Ni6V6O19Cl2 (P1, no. 1), middle impurity pair
functional: GGA-PBEsol
net spin moment of the cell: 10 μB
largest spin moment on one atom: 1.464 μB

Rh4CoNi5 (C2/m, no. 12), (1 0 0) surface, t_film = 19.1 Å
functional: r²SCAN
surface energy: 2.33 J/m2

lanthanum vanadate (LaVO4) (P21/c, no. 14), H_O center (site 1 of 4), 1/16 substitution
functional: r²SCAN
computed gap between filled and empty levels: 0.920 eV

TaPd3 (P21/m, no. 11)
functional: GGA-PBEsol
remark: without LO-TO splitting
top optical phonon: 230 cm-1

Sr2Zr3O8 (C2/m, no. 12), (1 1 0) surface, t_film = 11.2 Å
functional: GGA-PBEsol
surface energy: 1.01 J/m2

Pt5NiGeSi2 (I-4m2, no. 119), (1 0 0) surface, t_film = 7.8 Å
functional: HISS
computed band gap: 0.00 eV

ordered Hf0.5Zr1.5Pd (P4mm, no. 99), (1 1 0) surface, t_film = 9.3 Å
functional: HSE
density of states within about 0.2 eV of the Fermi level: 0.524 states/eV per atom

Mg3CdSn2O8 (Imm2, no. 44), N_O center (next to 1 Cd, 2 Mg and 1 Sn), 1/16 substitution
functional: r²SCAN
lattice constant a: 6.128 Å
lattice constant b: 6.350 Å
lattice constant c: 8.806 Å
mean distance from the doped site to its 4 nearest neighbours: 2.140 Å
change in volume per atom: 0.818 %

Y4AgIn (P4/mmm, no. 123), (1 1 0) surface, t_film = 5.0 Å
functional: HSE
work function: 3.10 eV

Ta4CoAl (P4/mcc, no. 124), (1 0 1) surface, t_film = 7.8 Å
functional: r²SCAN+rVV10
computed band gap: 0.00 eV

Mn5Si3-type Zr5Si3, In_Si center, 1/12 substitution
functional: LDA
remark: doubtful: it includes the strain energy of another functional's geometry
substitution energy: 1.78 eV

TiNi8 (I4/mmm)
functional: GGA-PBEsol
bulk modulus: 223 GPa

In3P2Sb (P21), Ge substituting for Sb, 1 in 4
functional: vdW-DF2
remark: doubtful: it includes the strain energy of another functional's geometry
substitution energy: 0.51 eV

Mn2TiSe4 (P1)
functional: HSE12s
largest spin moment on one atom: 4.551 μB

tetragonal strontium hafnate (I4/mcm, no. 140)
functional: DD-PBE0
computed widest gap near the Fermi level: 6.145 eV
computed gap between filled and empty levels: 6.145 eV
observed: SrHfO3 (cubic perovskite, Pm-3m): band gap 6.1 eV

Ge2Si3 (C2/c), (110) surface, 4.7 Å film, hydrogen-capped
functional: HSE
electron affinity: 2.42 eV

Mg4Cd8Zn4PTe15 (R3m, no. 160)
functional: vdW-DF2
computed widest gap near the Fermi level: 0.770 eV
computed gap between filled and empty levels: 0.000 eV

HfTa2Nb2 (R-3m, no. 166), (10-11) surface, t_film = 11.7 Å
functional: BEEF-vdW
remark: doubtful: it includes the strain energy of another functional's geometry
surface energy: 2.57 J/m2

LaY2Fe8Ni (R3m, no. 160)
functional: GGA-PBEsol
energy of formation: -0.03 eV/atom

YPdGa2Al4 (P4/mmm)
functional: r²SCAN
density of states within about 0.4 eV of the Fermi level: 0.197 states/eV per atom

delafossite YCuO2 (R-3m, no. 166), Mn_Cu center, 1/7 substitution
functional: LDA
net spin moment of the cell: 4.002 μB
largest spin moment on one atom: 3.741 μB

HfSn2S3Se3, neutral Sn-on-S antisite (next to 3 Sn) in a sheet, 27-atom cell
functional: HSE
computed widest gap near the Fermi level: 0.808 eV
computed gap between filled and empty levels: 0.808 eV

Ag2InBSe4 (I-4, no. 82)
functional: HSE
computed widest gap near the Fermi level: 1.516 eV
computed gap between filled and empty levels: 1.516 eV

ordered GaSe0.5S0.5 (R-3m, no. 166), neutral Ga_S center, cell size N_atoms = 32
functional: r²SCAN+D3(BJ)
mean outward shift of the defect site's first shell of neighbours: 0.081 Å
largest shift of a host atom: 0.129 Å

CsNa2TaS4 (I-42m, no. 121), (1 0 0) surface, t_film = 10.8 Å
functional: GGA-PBEsol
surface energy: 0.25 J/m2

InAl2Sb3 (Cc), (010) surface, 6.7 Å film
functional: HSE
mean distance to the nearest neighbour: 2.680 Å
distance between the film's outermost nuclei: 4.868 Å
shortest distance between two atoms: 2.635 Å

SrPdPO5 (C2/c, no. 15), neutral V_O center (site 3 of 3), cell size N_atoms = 32
functional: GGA-PBEsol
density of states within about 0.4 eV of the Fermi level: 0.301 states/eV per atom

Ru2PtAl3 (Cmmm, no. 65), neutral V_Ru center, vs. pure elements, 24 atoms/cell
functional: r²SCAN
defect formation energy: 2.19 eV

theta-alumina, Rh_Al center (6-fold site), 1/24 substitution
functional: r²SCAN+rVV10
substitution energy: 6.44 eV

MgNi6Ga8 (R-3, no. 148), neutral Mg_Ga center (6-fold site), vs. pure elements, 30 atoms/cell
functional: HSE
remark: doubtful: it includes the strain energy of another functional's geometry
defect formation energy: 0.62 eV

ordered Cd0.6Hg0.4Te (Cm, no. 8), Cl_Te center (next to 4 Cd), 1/15 substitution
functional: LDA
remark: doubtful: it includes the strain energy of another functional's geometry
substitution energy: 0.05 eV

α-cristobalite silica, (0 0 1) surface, t_film = 8.8 Å
functional: SCAN+rVV10
ionization energy: 8.38 eV
observed: SiO2 (amorphous): ionisation energy 9.4 eV